HSEsol gives NaAgCl4 in #140 a calculated Eg (direct) of 1.73 eV, a ρ_calc of 3.15 g/cm^3 and an energy above the convex hull of competing phases of 56 meV atom⁻¹.

HSE06 predicts that BaCa(CO3)2 in #166 has a calculated Eg (direct) of 5.92 eV, a ρ_calc of 3.47 g/cm^3 and an energy above the convex hull of competing phases of 24 meV atom⁻¹. When BaCa(CO3)2 (barytocalcite, P21/m) is measured, the density is 3.65 g/cm³.

HSE06 gives HgSO4 in #31 a calculated Eg (direct) of 3.72 eV.

HSE06 predicts that Cs3TaS4 in #217 has a calculated Eg (direct) of 3.68 eV, a ρ_calc of 3.83 g/cm^3 and an energy above the convex hull of competing phases of 59 meV atom⁻¹.

HSE06 predicts that Ra2RuH6 in #225 has a calculated Eg (direct) of 3.37 eV.

HSE06 gives NaHF(BF4) in Pc a calculated Eg (direct) of 10.17 eV.

r2SCAN+U gives VReF6 in #148 a calculated Eg (direct) of 1.47 eV.

HSE06 gives AgGaSiTe4 in I-4 a calculated Eg (direct) of 2.30 eV.

r2SCAN+rVV10 gives CsNb2I7 in #43 a calculated Eg (direct) of 0.60 eV.

HSEsol predicts that KMgInAs2 in P3m1 has a calculated Eg (direct) of 0.62 eV, a ρ_calc of 4.07 g/cm^3 and an energy above the convex hull of competing phases of -21 meV atom⁻¹.

HSE06 gives GaI in #63 a calculated Eg (direct) of 2.09 eV.

HSE06 predicts that K3PS4 in #217 has a calculated Eg (direct) of 3.90 eV.

r2SCAN+rVV10 gives TlI7 in P21212 a calculated Eg (direct) of 0.93 eV.

PBE gives In2ZrF6 in C2/c a calculated Eg (direct) of 3.36 eV.

HSE06 gives Na3LaO2(O2) in #194 a calculated Eg (direct) of 4.38 eV.

PBE0 gives KBiF6 in #87 a calculated Eg (direct) of 6.65 eV, a ρ_calc of 2.98 g/cm^3 and an energy above the convex hull of competing phases of -79 meV atom⁻¹.

HSE06 predicts that CsNaSnAs2 in #119 has a calculated Eg (direct) of 0.43 eV.

HSE06 gives TlAgW2O8 in #2 a calculated Eg (direct) of 1.60 eV.

HSE06 predicts that RbPbCl3 in #63 has a calculated Eg (direct) of 4.88 eV.

HSE06 gives LuAlO3 perovskite a calculated Eg (direct) of 7.86 eV.

HSE06 predicts that Tl2Ag3InTe4 in #11 has a calculated Eg (direct) of 0.81 eV.

HSE06 predicts that AgAlSiTe4 in #82 has a calculated Eg (direct) of 1.22 eV.

HSE06 gives Ba2ThGeO6 in #225 a calculated Eg (direct) of 5.97 eV.

r²SCAN gives U2O2Cl5 in #63 a calculated Eg (direct) of 0.48 eV.